Calculated properties

compound & symmetry & system & functional & remark & energy of substitution [eV] \\
\hline
fluorite-type nickel disilicide & - & indium dopant on a silicon site, 1-in-16 replacement & SevenNet-0 (machine-learned potential) & - & 0.57 \\
Hg2Mg2TeSe3 & R3m & bromine dopant on a selenium site (site 2 of 3), 1-in-12 replacement & GGA-PBEsol & - & -0.17 \\
cubic perovskite STO & - & bismuth dopant on a strontium site, 1-in-8 replacement & r²SCAN & - & 6.34 \\
cesium peroxide & Immm & chlorine dopant on an oxygen site, 1-in-16 replacement & GGA-PBEsol & - & -0.38 \\
Cs2AgSbCl6 & I4/mmm & S substituting for Cl, 1 in 18 & r²SCAN & doubtful: it includes the strain energy of another functional's geometry & 1.97 \\
Ta4ZrC5 & R-3m & nitrogen dopant on a carbon site (site 2 of 3), 1-in-20 replacement & r²SCAN & doubtful & -1.35 \\
ReW2TaSe8 & Pmm2 & vanadium dopant on a tungsten site (site 1 of 2), 1-in-4 replacement & PBE+D3(BJ) & - & -0.40 \\
SnSi7 & P-43m & boron dopant on a silicon site (next to 4 Si), 1-in-28 replacement & r2SCAN+rVV10+SOC & doubtful: it includes the strain energy of another functional's geometry & 0.78 \\